Calculated properties

Task: estimate the r2SCAN+SOC result for the (11-20) face of Nb-W-Mo compound Nb4W2Mo3 in P-3m1, #164 (9.0 Å thick) (remark: doubtful: it includes the strain energy of another functional's geometry).
Answer: surface energy 2.8 J/m^2

Task: estimate the DFT-r2SCAN result for the Sc-Zr-Ni-Al compound ScZrNi4Al2 in P-6m2, #187.
Answer: ΔH_f -0.6 eV/atom

Q: What does HSEsol give for a tin dopant on an indium site in Sc-Pd-Zn-In compound Sc2Pd4ZnIn in R-3m, #166 (1 of 4 replaced)?
A: The average DOS within approximately ±0.4 eV of the Fermi level is 0.382 states/eV per atom.

Q: What does DFT-HSE06 give for a bismuth dopant on a cadmium site in rock salt cadmium monoxide (1 of 16 replaced)?
A: The energy of substitution is 1.1 eV.

Q: What does PBEsol+DMFT give for Ru substituting for W in Ba2WO5 in Pnma (1 in 4)?
A: The largest long-lived d-shell local moment in the paramagnetic state is 1.444 μ_B and the maximum short-time (τ = 0) d-shell moment is 2.058 μ_B.

Task: estimate the DFT-PBEsol result for a phosphorus dopant on a carbon site (next to 6 V) in NbVC (niobium vanadium carbide) in P3m1, #156 (1 of 12 replaced).
Answer: average DOS within approximately ±0.4 eV of the Fermi level 0.648 states/eV per atom

Task: estimate the DFT-HSE06 result for the (100) face of Ru-Co-Cu-Al compound RuCo2CuAl4 in I4/mmm, #139 (3.9 Å thick).
Answer: computed band gap 0.0 eV

Q: What does SOGGA give for the (11-20) surface of Bi2AsSe in R-3m (10.2 Å film)?
A: The work function φ is 4.2 eV.